r2SCAN gives Mg3Ir5B2 [P4/mbm] an average Bader charge of Mg of 1.64 e, an average Bader charge of Ir of -1.07 e and an average Bader charge of B of 0.21 e.
r2SCAN+U predicts that Sr2Mn(OH)6 [P21/c] has an average Bader charge of Sr of 1.66 e, an average Bader charge of Mn of 1.52 e, an average Bader charge of O of -1.36 e and an average Bader charge of H of 0.55 e.
r2SCAN gives barium platinum silver silicide (Ba2Pt3AgSi4) [No. 115] an average Bader charge of Ba of 1.26 e, an average Bader charge of Pt of -1.35 e, an average Bader charge of Ag of -0.27 e and an average Bader charge of Si of 0.46 e.
r2SCAN+rVV10 gives intermetallic Cu3Bi [No. 164] an average Bader charge of Cu of -0.05 e and an average Bader charge of Bi of 0.16 e.
r2SCAN gives intermetallic LaMg2Cu2Sn2 [No. 166] an average Bader charge of La of 1.45 e, an average Bader charge of Mg of 1.49 e, an average Bader charge of Cu of -0.63 e and an average Bader charge of Sn of -1.58 e.
r2SCAN+rVV10 gives C28H32NiP2S2 [No. 2] an average Bader charge of Ni of 0.39 e, an average Bader charge of C of -0.19 e, an average Bader charge of P of 1.86 e, an average Bader charge of H of 0.05 e and an average Bader charge of S of -0.30 e.
r2SCAN gives Y3Co4Ni2 [P-6m2] an average Bader charge of Y of 1.70 e, an average Bader charge of Co of -0.82 e and an average Bader charge of Ni of -0.90 e.
r2SCAN predicts that intermetallic Fe5Zn2Al [No. 139] has an average Bader charge of Fe of -0.23 e, an average Bader charge of Zn of -0.11 e and an average Bader charge of Al of 1.35 e.
r2SCAN gives intermetallic Mg3Ag2Ga9 [No. 71] an average Bader charge of Mg of 1.57 e, an average Bader charge of Ag of -0.53 e and an average Bader charge of Ga of -0.40 e.
r2SCAN+rVV10 gives Tl4La3InS8 [R-3m] an average Bader charge of Tl of 0.60 e, an average Bader charge of La of 1.90 e, an average Bader charge of In of 1.42 e and an average Bader charge of S of -1.19 e.
r2SCAN gives intermetallic Ca2Sc3Sn4 [No. 14] an average Bader charge of Ca of 1.36 e, an average Bader charge of Sc of 1.45 e and an average Bader charge of Sn of -1.77 e.
r2SCAN+U predicts that CsPuHCl6 [No. 1] has an average Bader charge of Cs of 0.90 e, an average Bader charge of Pu of 2.29 e, an average Bader charge of H of 0.41 e and an average Bader charge of Cl of -0.60 e.
r2SCAN+rVV10 predicts that potassium scandium tin selenide (K2Sc2SnSe6) [No. 12] has an average Bader charge of K of 0.81 e, an average Bader charge of Sc of 1.82 e, an average Bader charge of Sn of 1.43 e and an average Bader charge of Se of -1.12 e.
r2SCAN predicts that Ru2FeSi [P4/mmm] has an average Bader charge of Ru of -0.69 e, an average Bader charge of Fe of 0.61 e and an average Bader charge of Si of 0.77 e.
r2SCAN gives Ba2Yb(BO3)2Cl [No. 11] an average Bader charge of Ba of 1.63 e, an average Bader charge of Yb of 2.23 e, an average Bader charge of B of 2.40 e, an average Bader charge of O of -1.57 e and an average Bader charge of Cl of -0.83 e.
r2SCAN+U+rVV10 gives Cu2(NO3)4·5H2O [No. 15] an average Bader charge of Cu of 1.30 e, an average Bader charge of N of 0.90 e, an average Bader charge of H of 0.65 e and an average Bader charge of O of -0.74 e.
r2SCAN+U predicts that lanthanum iron iridium oxide (LaFeIrO6) [No. 149] has an average Bader charge of La of 2.29 e, an average Bader charge of Fe of 1.94 e, an average Bader charge of Ir of 2.30 e and an average Bader charge of O of -1.09 e.
r2SCAN+rVV10 gives C8H7BrO3 [C2/c] an average Bader charge of C of 0.32 e, an average Bader charge of H of 0.16 e, an average Bader charge of O of -1.20 e and an average Bader charge of Br of -0.07 e.
r2SCAN gives Sc2Au3Zn5 [Cmc21] an average Bader charge of Sc of 1.62 e, an average Bader charge of Au of -1.35 e and an average Bader charge of Zn of 0.16 e.
r2SCAN gives Mn3Ni9Ga4 [P4/mmm] an average Bader charge of Mn of 0.64 e, an average Bader charge of Ni of -0.32 e and an average Bader charge of Ga of 0.23 e.
r2SCAN predicts that intermetallic VPd4Pt4 [No. 139] has an average Bader charge of V of 1.46 e, an average Bader charge of Pd of -0.01 e and an average Bader charge of Pt of -0.35 e.
r2SCAN gives CuAl2S4 [Fd-3m] an average Bader charge of Cu of 0.68 e, an average Bader charge of Al of 2.37 e and an average Bader charge of S of -1.35 e.
r2SCAN+rVV10 predicts that indium protactinium selenide (InPaSe3) [No. 63] has an average Bader charge of In of 0.67 e, an average Bader charge of Pa of 2.16 e and an average Bader charge of Se of -0.94 e.
r2SCAN gives RbHo2Cu3S5 [Cmcm] an average Bader charge of Rb of 0.82 e, an average Bader charge of Ho of 1.92 e, an average Bader charge of Cu of 0.46 e and an average Bader charge of S of -1.20 e.